Simulation summary

compound & case & functional & remark & energy referenced to hydrogen adsorbed on the surface [eV] \\
\hline
subsurface H interstitial in Pt(111) & weakest-bound H at 10.6 atoms/nm² (5/cell), most stable site at 2.15–4.3 Å depth, others still adsorbed & rev-vdW-DF2 & this method missed its lab check on pure metals & 0.91 \\
TiSi₂(131) (C54 structure) with mixed Si/Ti termination and subsurface interstitial H & axes a < b < c, the most weakly bound atom of an adsorbed layer of 9.5 H atoms/nm² (7 per cell), with the others left on the surface, most stable site 2.15 to 4.3 Å deep & r2SCAN+rVV10 on rescaled rev-vdW-DF2 geometries & the same calculation in rev-vdW-DF2 missed its lab check on pure metals & 0.76 \\
subsurface H interstitial in Cu(100) & weakest-bound H at 15.4 atoms/nm² (9/cell), most stable site at 2.15–4.3 Å depth, others still adsorbed & RPBE on rescaled rev-vdW-DF2 geometries & the same calculation in rev-vdW-DF2 missed its lab check on pure metals; metastable, as a structure with another adatom moved lies lower & 0.27 \\
subsurface interstitial H under the stepped Ru(10-15) surface & the most weakly bound atom of an adsorbed layer of 9.9 H atoms/nm² (10 per cell), with the others left on the surface, most stable site 2.15 to 4.3 Å deep & rev-vdW-DF2 & this method missed its lab check on pure metals & 0.77 \\
subsurface H interstitial in W(110) & weakest-bound H at 10.5 atoms/nm² (6/cell), most stable site at 2.15–4.3 Å depth, others still adsorbed & r2SCAN+rVV10 on rescaled rev-vdW-DF2 geometries & the same calculation in rev-vdW-DF2 missed its lab check on pure metals & 1.65 \\